DFT results

* (10$\bar{1}$4)-oriented MgCl$_2$ surface, reaction Mg(NH3)2* + 2 Cl* → Mg vacancy + MgCl2(NH3)2(g) at a top Mg atom (originally bonded to 5 Cl), periodic surface cell, 1.56 nm² in area: r2SCAN+rVV10 (remark: not checked against measurements; a state may be metastable) energy cost of releasing the etch product from the surface into the gas phase 2.83 eV
* β-phase ZrF$_4$(100) with a single added ZrF$_4$ unit, reaction Zr(hfac)3* + F* → ZrF(hfac)3(g) at the added Zr atom (originally bonded to 6 F), periodic surface cell, 1.54 nm² in area: RPBE//r2SCAN+rVV10 (remark: not checked against measurements; crowded by its periodic images) energy cost of releasing the etch product from the surface into the gas phase -1.57 eV
* (010)-oriented YF$_3$ surface, reaction Y(OCH3)* + 2 F* → Y vacancy + YF2(OCH3)(g) at a top Y atom (originally bonded to 8 F), periodic surface cell, 1.66 nm² in area: HSE06-D3(BJ)//r2SCAN+rVV10 (remark: not checked against measurements) energy cost of releasing the etch product from the surface into the gas phase 6.02 eV
* β-ZrF4(-111), reaction ZrBr* + 3 F* → Zr vacancy + ZrF3Br(g) at a top Zr atom (originally bonded to 6 F), 1.80 nm² cell: rev-vdW-DF2//r2SCAN+rVV10 (remark: not checked against measurements) energy cost of releasing the etch product from the surface into the gas phase 1.96 eV
* α-phase PdCl$_2$(110), reaction Pd(NH3)2* + 2 Cl* → Pd vacancy + PdCl2(NH3)2(g) at a top Pd atom (originally bonded to 4 Cl), periodic surface cell, 1.55 nm² in area: rev-vdW-DF2//r2SCAN+rVV10 (remark: not checked against measurements) energy cost of releasing the etch product from the surface into the gas phase 2.84 eV
* (111)-oriented CaF$_2$ surface, reaction CaCl* + F* → Ca vacancy + CaFCl(g) at a top Ca atom (originally bonded to 7 F), periodic surface cell, 1.52 nm² in area: r2SCAN+rVV10 (remark: not checked against measurements) energy cost of releasing the etch product from the surface into the gas phase 6.48 eV
* fluorinated β-phase Ga$_2$O$_3$(010) with 11.6 F per square nanometre, reaction Ga(acnac)2* + F* → Ga vacancy + GaF(acnac)2(g) (acnac = 4-iminopent-2-en-2-olate) at a top Ga atom (originally bonded to 3 F and 2 O), periodic surface cell, 1.37 nm² in area: r2SCAN+rVV10 (remark: not checked against measurements; a state may be metastable; the surface is metastable, as it has a lower form) energy cost of releasing the etch product from the surface into the gas phase 5.44 eV
* (10$\bar{1}$0)-oriented LaCl$_3$ surface, reaction La(NH3)2* + 3 Cl* → La vacancy + LaCl3(NH3)2(g) at a top La atom (originally bonded to 8 Cl), periodic surface cell, 1.96 nm² in area: ωB97M-V//r2SCAN+rVV10 (remark: not checked against measurements; a state may be metastable) energy cost of releasing the etch product from the surface into the gas phase 4.94 eV
* HfF$_4$ (amorphous), reaction Hf(C2H5)* + 3 F* → Hf vacancy + HfF3(C2H5)(g) at a top Hf atom (originally bonded to 6 F), periodic surface cell, 1.39 nm² in area: rev-vdW-DF2//r2SCAN+rVV10 (remark: not checked against measurements; one site of one small amorphous model) energy cost of releasing the etch product from the surface into the gas phase 2.24 eV
* fluorinated (111) facet of bixbyite Y$_2$O$_3$ carrying 3.1 F per square nanometre, reaction Y(hfac)* + 2 F* → Y vacancy + YF2(hfac)(g) at a top Y atom (originally bonded to 3 O and 3 F), periodic surface cell, 1.94 nm² in area: ωB97M-V//r2SCAN+rVV10 (remark: not checked against measurements; a state may be metastable) energy cost of releasing the etch product from the surface into the gas phase 8.11 eV
* (001)-oriented SnF$_4$ surface, reaction Sn(hfac)4* → Sn vacancy + Sn(hfac)4(g) at a top Sn atom (originally bonded to 6 F), periodic surface cell, 1.65 nm² in area: HSE06-D3(BJ)//r2SCAN+rVV10 (remark: not checked against measurements; a state may be metastable) energy cost of releasing the etch product from the surface into the gas phase 0.85 eV
* GaF$_3$(01$\bar{1}$2) with one added GaF$_3$ unit, reaction Ga(CH3)* + 2 F* → GaF2(CH3)(g) at the added Ga atom (originally bonded to 6 F), periodic surface cell, 2.01 nm² in area: HSE06-D3(BJ)//r2SCAN+rVV10 (remark: not checked against measurements) energy cost of releasing the etch product from the surface into the gas phase 2.54 eV
* α-AlF3(01-12) at its fivefold site, reaction AlI2* + F* → Al vacancy + AlFI2(g) at a top Al atom (originally bonded to 5 F), 1.92 nm² cell: HSE06-D3(BJ)//r2SCAN+rVV10 (remark: not checked against measurements; a state may be metastable) energy cost of releasing the etch product from the surface into the gas phase 3.75 eV
* wurtzite-type ZnO(10$\bar{1}$0), clean surface, reaction Zn(acnac)2* + 2 H* (on O) → Zn vacancy holding 2 H + Zn(acnac)2(g) (acnac = 4-iminopent-2-en-2-olate) at a top Zn atom (originally bonded to 3 O), periodic surface cell, 1.34 nm² in area: ωB97M-V//r2SCAN+rVV10 (remark: not checked against measurements; a state may be metastable; crowded by its periodic images) energy cost of releasing the etch product from the surface into the gas phase 3.57 eV
* amorphous AlOF, reaction Al(HCOO)2* + F* → Al vacancy + AlF(HCOO)2(g) at a top Al atom (originally bonded to 4 F and 2 O), in a rebuilt form of the surface, 1.39 nm² cell: HSE06-D3(BJ)//r2SCAN+rVV10 (remark: not checked against measurements; a state may be metastable; one site of one small amorphous model) energy cost of releasing the etch product from the surface into the gas phase 5.82 eV
* chlorinated monoclinic HfO2(-111), with 9.2 Cl per nm², reaction Hf(py)2* + 4 Cl* → Hf vacancy + HfCl4(py)2(g) (py = pyridine) at a top Hf atom (originally bonded to 4 O and 3 Cl), 1.31 nm² cell: HSE06-D3(BJ)//r2SCAN+rVV10 (remark: not checked against measurements; a state may be metastable; crowded by its periodic images; includes the strain of a crowded layer; may include a rearrangement of the surface) energy cost of releasing the etch product from the surface into the gas phase 2.25 eV
* amorphous Al$_2$O$_3$ (7.2 F nm⁻²), reaction AlI* + 2 F* → Al vacancy + AlF2I(g) at a top Al atom (originally bonded to 2 O and 2 F), periodic surface cell, 1.11 nm² in area: rev-vdW-DF2//r2SCAN+rVV10 (remark: not checked against measurements; one patch of a glass that a learned potential made; the surface is metastable, as it has a lower form) energy cost of releasing the etch product from the surface into the gas phase 2.73 eV
* NiCl$_2$(10$\bar{1}$4) with one added NiCl$_2$ unit, reaction Ni(CO)* + 2 Cl* → NiCl2(CO)(g) at the added Ni atom (originally bonded to 4 Cl), periodic surface cell, 1.44 nm² in area: r2SCAN+rVV10 (remark: not checked against measurements; another spin state is close in energy) energy cost of releasing the etch product from the surface into the gas phase 1.77 eV
* (001)-oriented CuCl$_2$ surface, reaction Cu(en)* + 2 Cl* → Cu vacancy + CuCl2(en)(g) (en = ethylenediamine) at a top Cu atom (originally bonded to 4 Cl), periodic surface cell, 1.67 nm² in area: r2SCAN+rVV10 (remark: not checked against measurements; a lower magnetic state may exist) energy cost of releasing the etch product from the surface into the gas phase 2.63 eV
* fluorinated (111) facet of bixbyite In$_2$O$_3$ carrying 3.4 F per square nanometre, reaction InI* + 2 F* → In vacancy + InF2I(g) at a top In atom (originally bonded to 3 O and 3 F), periodic surface cell, 1.78 nm² in area: RPBE//r2SCAN+rVV10 (remark: not checked against measurements) energy cost of releasing the etch product from the surface into the gas phase 3.21 eV
* (01$\bar{1}$2)-oriented InF$_3$ surface, reaction In(hfac)3* → In vacancy + In(hfac)3(g) at a top In atom (originally bonded to 6 F), periodic surface cell, 1.17 nm² in area: RPBE//r2SCAN+rVV10 (remark: not checked against measurements; a state may be metastable; crowded by its periodic images) energy cost of releasing the etch product from the surface into the gas phase -1.64 eV
* surface-fluorinated monoclinic ZrO$_2$($\bar{1}$11) (F coverage: 18.0 atoms/nm²), reaction Zr* + 4 F* → Zr vacancy + ZrF4(g) at a top Zr atom (originally bonded to already come out onto the surface, 6.4 Å from its site, and has 6 F), on a reconstructed surface, cell area 1.33 nm²: RPBE//r2SCAN+rVV10 (remark: not checked against measurements; the surface has many rebuilt forms, and lower ones may exist; the surface is metastable, as it has a lower form) energy cost of releasing the etch product from the surface into the gas phase 0.90 eV
* fluorinated rutile SnO2(110), with 9.3 F per nm², reaction Sn* + 4 F* → Sn vacancy + SnF4(g) at a top Sn atom (originally bonded to 5 O and 1 F), 1.29 nm² cell: RPBE//r2SCAN+rVV10 (remark: not checked against measurements; sensitive to the slab's thickness) energy cost of releasing the etch product from the surface into the gas phase 2.67 eV